Crystal  Symmetry  Method  Lattice constant a [Å]  Lattice constant c [Å]  Density [g/cm³]  Mean distance to the nearest neighbour [Å]  Shortest distance between two atoms other than H [Å]
Sn2GeSi  P-3m1  r2SCAN  4.251  14.31  5.016  2.589  2.549